Calculated properties

1. bare TiN(100) surface, reaction Mo(PhEt)2 → Mo(PhEt)* + PhEt* (Mo(PhEt)2 = bis(ethylbenzene)molybdenum) at a full inhibitor layer of trimethoxy(propyl)silane (bound by Si(nPr)(OMe)3 → SiC5H13O2* + CH3O*; 1.7 per nm²), less one molecule per cell,, 1.78 nm² cell: r2SCAN+rVV10 (remark: a spectator ligand has slipped on or left its metal; an unconfirmed saddle; its electronic state is in doubt) smallest of 6 reacting Mo–C interatomic distances at the saddle point 2.23 Å, longest reacting Mo–C bond distance in the transition-state structure, of 6 2.86 Å, r‡(Mo–N) for the reacting atoms 2.39 Å, r‡(C–Ti) for the reacting atoms 2.69 Å